DFT results

Compound  Space group  System  Theory  E_f [eV]
MgMn6P4  P-6m2  neutral Mg on the P site (6-fold site), pure-element reservoirs, 33-atom supercell  MACE-MPA-0 (machine-learned potential)  3.2